{"formula": "single O atom inserted into amorphous TiSi", "case": "in one cell, at the most stable site, with nearby atoms Ti 1.99, Ti 2.01, Ti 2.01, Ti 2.03 Å away", "xc": "r2SCAN", "remark": "a most stable site has a host atom moved to another place, and a lower one may have been missed; a learned potential made the glass", "O vib. freq. (lowest of 3, fixed host) [cm-1]": 265, "O vibrational frequency (host atoms fixed, middle of three modes) [cm-1]": 475, "ω_max of the three O vibrational modes in the frozen-host approximation [cm-1]": 510}
{"formula": "C54-TiSi2(131), Si/Ti termination, with O in a subsurface interstitial site", "case": "axes a < b < c, the most weakly bound atom of an adsorbed layer of 9.5 O atoms/nm² (7 per cell), with the others left on the surface, most stable site 2.15 to 4.3 Å deep", "xc": "rev-vdW-DF2", "frozen-host frequency of the lowest-lying of the three vibrational modes of the oxygen atom [cm-1]": 408, "middle of the three vibrational frequencies of O (host atoms fixed) [cm-1]": 485, "O vib. freq. (fixed host, max. of 3 modes) [cm-1]": 512}
{"formula": "single O atom inserted into amorphous Ta39Al14N47", "case": "in one cell, at the most stable site, with nearby atoms Al 1.74, Ta 2.12, Ta 2.16 Å away", "xc": "r2SCAN", "remark": "a most stable site has a host atom moved to another place, and a lower one may have been missed; a learned potential made the glass", "O vib. freq. (lowest of 3, fixed host) [cm-1]": 333, "O vibrational frequency (host atoms fixed, middle of three modes) [cm-1]": 469, "ω_max of the three O vibrational modes in the frozen-host approximation [cm-1]": 651}
{"formula": "atomic O on the Ni/Si-terminated NiSi(010) surface", "case": "axes b < a < c, 1.7 O atoms/nm², most stable site", "xc": "rev-vdW-DF2", "frozen-host frequency of the lowest-lying of the three vibrational modes of the oxygen atom [cm-1]": 185, "middle of the three vibrational frequencies of O (host atoms fixed) [cm-1]": 494, "O vib. freq. (fixed host, max. of 3 modes) [cm-1]": 528}
{"formula": "single O atom inserted into amorphous TaB2", "case": "in one cell, at the highest saddle of the easiest endless path, with nearby atoms Ta 1.98, Ta 2.00, Ta 2.04, B 2.07, B 2.10 Å away", "xc": "r2SCAN", "remark": "a learned potential made the glass; no mode is imaginary here, as the unstable one also moves the host", "O vib. freq. (lowest of 3, fixed host) [cm-1]": 77, "O vibrational frequency (host atoms fixed, middle of three modes) [cm-1]": 545, "ω_max of the three O vibrational modes in the frozen-host approximation [cm-1]": 681}
{"formula": "single O atom inserted into amorphous W50Si20N30", "case": "in one cell, at the most stable site, with nearby atoms Si 1.65, W 2.00, W 2.15 Å away", "xc": "r2SCAN", "remark": "a learned potential made the glass", "O vib. freq. (lowest of 3, fixed host) [cm-1]": 315, "O vibrational frequency (host atoms fixed, middle of three modes) [cm-1]": 458, "ω_max of the three O vibrational modes in the frozen-host approximation [cm-1]": 755}